DFT results

B3LYP predicts that Sc2GaAlN4 (space group P3m1, No. 156) has a calculated Eg (direct) of 4.517 eV.
GGA-PBE gives ordered Mg0.5Hg0.5Se (space group R3m, No. 160) a calculated Eg (direct) of 0.193 eV.
GW (G₀W₀@PBE) gives Sn2GeSiO8 (space group Cmmm, No. 65) (ε_[001] = +2.4%, uniaxial) a calculated Eg (direct) of 2.971 eV.
HSE gives a nanosheet of PbFI (-0.75% equibiaxial in-plane strain) a calculated Eg (direct) of 3.715 eV.